Simulation summary

BiAs3SeTe5 (Cm, no. 8) by PET-MAD-S 1.6+D3(BJ) (machine-learned potential) -> bulk modulus 25 GPa